## orthorhombic C$_{10}$H$_6$P$_4$O$_4$ (space group Fmmm)
DFT-r2SCAN results
remark: doubtful: it includes the strain energy of another functional's geometry
E$_{form}$: -0.21 eV atom⁻¹

## monoclinic Li2HgSnSSe3 (space group Cm)
optB88-vdW results
E$_{form}$: -0.81 eV atom⁻¹

## trigonal P$_2$Se (space group P$\bar{3}$m1)
DFT-HSE06 results
remark: doubtful: it includes the strain energy of another functional's geometry
E$_{form}$: 0.15 eV atom⁻¹

## tetragonal silver aluminate (space group I$\bar{4}$2d)
DFT-PBEsol results
E$_{form}$: -1.88 eV atom⁻¹

## rhombohedral Cu$_6$Sn (space group R$\bar{3}$m)
PET-OMat-S (machine-learned potential) results
E$_{form}$: 0.04 eV atom⁻¹

## Ni3Ag2Al (space group C2/m)
PET-OMat-S (machine-learned potential) results
remark: doubtful
E$_{form}$: -0.04 eV atom⁻¹

## tetragonal LaMn$_2$In$_2$B (space group P4/mmm)
DFT-PBEsol results
E$_{form}$: -0.17 eV atom⁻¹

## tetragonal VIr$_4$Ni$_3$ (space group I4/mmm)
DFT-PBEsol results
E$_{form}$: -0.17 eV atom⁻¹

## tetragonal YTiPt$_6$ (space group P4/mmm)
WC results
remark: doubtful: it includes the strain energy of another functional's geometry
E$_{form}$: -0.97 eV atom⁻¹

## KHfTe2 (space group R3m)
DFT-r2SCAN results
E$_{form}$: -1.04 eV atom⁻¹

## monoclinic Sr$_2$LaWO$_6$ (space group C2/m)
MS-B86bl results
remark: doubtful: it includes the strain energy of another functional's geometry
E$_{form}$: -2.62 eV atom⁻¹

## NiAgAl3 (space group Cm)
rev-vdW-DF2 results
remark: doubtful: it includes the strain energy of another functional's geometry
E$_{form}$: -0.22 eV atom⁻¹

## cubic Mg$_3$Cu$_3$As$_4$ (space group P$\bar{4}$3m)
PET-OMat-S (machine-learned potential) results
E$_{form}$: -0.14 eV atom⁻¹

## rhombohedral TaWCo$_3$Cu (space group R3m)
SOGGA11 results
E$_{form}$: 0.05 eV atom⁻¹

## Ba4SrCaN2Bi2 (space group Cmmm)
SOGGA results
E$_{form}$: -0.85 eV atom⁻¹

## CrPd2Ag (space group P4/mmm)
DFT-HSE06 results
remark: doubtful: it includes the strain energy of another functional's geometry
E$_{form}$: -0.16 eV atom⁻¹

## hexagonal Sn$_2$Se$_3$Te (space group P$\bar{6}$m2)
SCAN+rVV10 results
remark: doubtful: it includes the strain energy of another functional's geometry
E$_{form}$: -0.06 eV atom⁻¹

## rhombohedral Ti$_2$InN (space group R$\bar{3}$m)
DFT-r2SCAN results
E$_{form}$: -1.18 eV atom⁻¹

## trigonal V$_2$Sn$_2$S$_3$Se$_5$ (space group P3m1), spins ferromagnetic
rev-vdW-DF2 results
E$_{form}$: -0.53 eV atom⁻¹

## Ni6BBi2 (space group Fm-3m)
TM results
E$_{form}$: 0.01 eV atom⁻¹

## tetragonal Cr$_2$Rh$_3$ (space group I4/mmm)
DFT-PBEsol results
E$_{form}$: -0.08 eV atom⁻¹

## orthorhombic InB$_3$AsSb$_3$ (space group Pmm2)
DFT-PBEsol results
E$_{form}$: 0.35 eV atom⁻¹

## NiAg3InBi (space group P3m1)
DFT-r2SCAN results
E$_{form}$: 0.14 eV atom⁻¹

## orthorhombic Hf$_2$NbNi$_4$Ge$_4$ (space group Immm)
DFT-PBEsol results
E$_{form}$: -0.64 eV atom⁻¹

## Co4AgRu5 (space group P4/mmm)
PET-OMat-S (machine-learned potential) results
E$_{form}$: 0.27 eV atom⁻¹

## tetragonal Sr$_6$CTeCl$_6$ (space group P4/mmm)
DFT (LDA) results
E$_{form}$: -1.99 eV atom⁻¹

## monoclinic Bi$_2$In$_2$Sb$_2$S$_9$ (space group C2/m)
SCAN+rVV10 results
E$_{form}$: -0.46 eV atom⁻¹

## trigonal ZrMo$_3$Se$_6$Te$_2$ (space group P3m1)
rev-vdW-DF2 results
E$_{form}$: -0.54 eV atom⁻¹

## rhombohedral Ag$_2$Cu$_2$Zn (space group R$\bar{3}$m)
PET-OMat-S (machine-learned potential) results
E$_{form}$: 0.04 eV atom⁻¹

## monoclinic TaTiPt$_{10}$ (space group C2/m)
BEEF-vdW results
remark: doubtful: it includes the strain energy of another functional's geometry
E$_{form}$: -0.54 eV atom⁻¹

## tetragonal FePt$_4$Ni$_4$ (space group I4/mmm)
DFT-PBEsol results
E$_{form}$: -0.14 eV atom⁻¹

## tetragonal Ru$_2$NiAl$_2$ (space group I4mm)
RPA@r²SCAN results
E$_{form}$: -0.41 eV atom⁻¹